DFT results

crystal; space group; case; method; remark; result
aqueous silicon–hydrogen bond oxidation in the Si(GeH3)(OH)2–H cluster model of SiGe with HO2⁻ as the oxidizing agent; -; 3 further explicit waters, etchant at 1 mol/L, multistep oxidation; LC-ωPBE-D3(BJ)/SMD//B3LYP-D4; "this method missed its lab check; the change with temperature is unreliable"; per-bond log10 TST rate (rate in s⁻¹) for 1 M etchant at T = 80 °C 0.3
Si2N2O; No. 36; aluminum–hydrogen defect pair (Al(Si)–H(i)), charge -1, spin 1/2, about C1 symmetry, nucleus: Al with 1 O at 1.71 Å and 3 N at 1.83 to 1.84 Å, part of the defect, 3.29 Å from the atom with the most spin; HSE06 hybrid DFT; "this charge is never the stable one; the isotropic part lacks core polarization"; "principal ²⁷Al hyperfine coupling of smallest magnitude -0.31 MHz; intermediate-magnitude principal value of the ²⁷Al hyperfine tensor -1.64 MHz; largest-magnitude principal value of the ²⁷Al hyperfine tensor -1.80 MHz"